The recoil ejection of Cl from the surface of aminated monoclinic HfO2(001), with 3.8 bridging NH2 and 3.8 bridging OH per nm², then modified (added HCl: 1.9 per nm²) (1.06 nm² slab at 0 K, Cl launched at 6.975 eV along the outward normal from 0.96 Å below the top atom, 2 bonds to substrate Hf, single run) was studied in r2SCAN molecular dynamics, where its peak retarding force on the recoiling chlorine atom equals 1.20 eV/Å, its Cl rise at F<sub>max</sub> equals 0.62 angstrom, its polar angle of the outgoing velocity as the Cl comes free equals 8 degrees, its tangential kinetic energy of the chlorine atom as it breaks free of the surface equals 0.06 eV, its E<sub>kin</sub> of the slab at the instant the ejected Cl clears the surface equals 0.53 eV and its maximum atomic displacement in the slab as the Cl atom clears the surface equals 1.81 angstrom.